Computed values

compound & case & functional & remark & result \\
\hline
amorphous InGaZnO4 & Zn atom (bonded to 4 O; 2.64 Å from the defect) at an O vacancy (charge +2; the missing O was bonded to 1 Ga and 2 Zn; nearest metals Zn at 2.6 Å, Zn at 2.8 Å, Zn at 2.9 Å, Ga at 2.9 Å and Ga at 3.5 Å) & HSE06 on r²SCAN geometries & such values missed their lab check; a learned potential made the glass & zinc-67 quadrupolar coupling C_Q 32.0 MHz \\
amorphous In-Ga-Zn-O (In:Ga:Zn = 2:1:2) & Zn atom (bonded to 4 O at 1.88 to 1.97 Å), no defects, quench #2 & r²SCAN with semicore states & such values missed their lab check; a learned potential made the glass & zinc-67 quadrupolar coupling C_Q -16.2 MHz \\
indium zinc oxide (amorphous, 1 In per 2 Zn) & Zn atom (bonded to 5 O; 3.73 Å from the defect) at interstitial H (charge -1; as H on metal; nearest metals Zn at 1.5 Å, In at 2.2 Å, Zn at 2.5 Å, In at 2.6 Å and Zn at 2.8 Å) & HSE06 on r²SCAN geometries & such values missed their lab check; a learned potential made the glass; usually not the lowest form at this charge; includes a lasting rearrangement of the glass & zinc-67 quadrupolar coupling C_Q 14.8 MHz \\
amorphous In-Ga-Zn-O (In:Ga:Zn = 1:3:6) & Zn atom (bonded to 5 O at 1.95 to 2.36 Å), no defects, quench #2 & HSE06 on r²SCAN geometries & such values missed their lab check; a learned potential made the glass & zinc-67 quadrupolar coupling C_Q 18.6 MHz \\
amorphous In-Ga-Zn-O (In:Ga:Zn = 5:1:6) & Zn atom (bonded to 5 O; to 4 O without the defect; 2.28 Å from the defect) at interstitial H (charge +1; as a hydroxyl; nearest metals Zn at 2.3 Å, In at 2.4 Å, In at 2.5 Å, Zn at 2.6 Å and In at 3.0 Å) & r2SCAN meta-GGA & such values missed their lab check; a learned potential made the glass & zinc-67 quadrupolar coupling C_Q 21.4 MHz; EFG tensor asymmetry 0.23 \\
amorphous In-Ga-Zn-O (In:Ga:Zn = 4:2:3) & Zn atom (with a share of the trapped electrons; neighbours O at 1.94, 2.11 and 2.11 Å; nearest metal Ga at 2.46 Å; 4.82 Å from the defect) at interstitial H (charge -1; as a hydroxyl; nearest metals In at 2.3 Å, In at 2.5 Å, Zn at 2.5 Å, In at 2.6 Å and In at 2.8 Å) & LAK on r²SCAN geometries & such values missed their lab check; a learned potential made the glass; metals trap two of the electrons, and in HSE06 such forms are almost never as stable as charge +1; the sign means little, as η is near 1 & zinc-67 quadrupolar coupling C_Q -23.0 MHz; EFG tensor asymmetry 0.90 \\
indium zinc oxide (amorphous, 1 In per 1 Zn) & Zn atom (bonded to 4 O; 3.23 Å from the defect) at interstitial H (charge +1; as a hydroxyl; nearest metals In at 2.5 Å, In at 2.6 Å, In at 2.9 Å, In at 3.2 Å and Zn at 3.2 Å) & LAK on r²SCAN geometries & such values missed their lab check; a learned potential made the glass; includes a lasting rearrangement of the glass & zinc-67 quadrupolar coupling C_Q -14.9 MHz \\
indium zinc oxide (amorphous, 1 In per 3 Zn) & Zn atom (bonded to 4 O; 3.82 Å from the defect) at an O vacancy (charge 0; the missing O was bonded to 1 In and 3 Zn; nearest metals Zn at 1.7 Å, In at 1.9 Å, Zn at 1.9 Å, Zn at 2.2 Å and Zn at 3.0 Å) & LAK on r²SCAN geometries & such values missed their lab check; a learned potential made the glass; it may ionize in a larger cell & zinc-67 quadrupolar coupling C_Q -21.2 MHz \\
amorphous In-Ga-Zn-O (In:Ga:Zn = 2:1:1) & Zn atom (bonded to 4 O; 2.82 Å from the defect) at interstitial H (charge -1; as a hydroxyl; nearest metals Ga at 2.3 Å, Zn at 2.5 Å, In at 2.7 Å, In at 2.8 Å and Zn at 2.8 Å) & r2SCAN meta-GGA & such values missed their lab check; a learned potential made the glass; it may ionize in a larger cell; metals trap two of the electrons, and in HSE06 such forms are almost never as stable as charge +1; includes a lasting rearrangement of the glass & zinc-67 quadrupolar coupling C_Q -14.7 MHz; EFG tensor asymmetry 0.73 \\
amorphous In-Ga-Zn-O (In:Ga:Zn = 1:2:1) & Zn atom (bonded to 4 O; to 5 O without the defect; 2.43 Å from the defect) at interstitial H (charge +1; as a hydroxyl; nearest metals Zn at 2.4 Å, In at 2.6 Å, In at 2.6 Å, Ga at 2.9 Å and Ga at 3.0 Å) & r2SCAN meta-GGA & such values missed their lab check; a learned potential made the glass & zinc-67 quadrupolar coupling C_Q 36.1 MHz; EFG tensor asymmetry 0.52 \\
amorphous In-Ga-Zn-O (In:Ga:Zn = 3:1:2) & Zn atom (bonded to 4 O; to 5 O without the defect; 3.26 Å from the defect) at interstitial H (charge -1; as a hydroxyl; nearest metals In at 2.7 Å, In at 2.8 Å, In at 2.8 Å, Ga at 2.9 Å and Zn at 3.3 Å) & LAK on r²SCAN geometries & such values missed their lab check; a learned potential made the glass; it may ionize in a larger cell; metals trap two of the electrons, and in HSE06 such forms are almost never as stable as charge +1 & zinc-67 quadrupolar coupling C_Q 18.7 MHz \\
amorphous In-Ga-Zn oxide (In:Ga:Zn = 5:1:3) & Zn atom (bonded to 4 O; 2.56 Å from the defect) at interstitial H (charge +1; as a hydroxyl; nearest metals Ga at 2.4 Å, Zn at 2.5 Å, Zn at 2.6 Å, Zn at 3.1 Å and Ga at 3.2 Å) & HSE06 on r²SCAN geometries & such values missed their lab check; a learned potential made the glass; includes a lasting rearrangement of the glass & zinc-67 quadrupolar coupling C_Q 19.7 MHz \\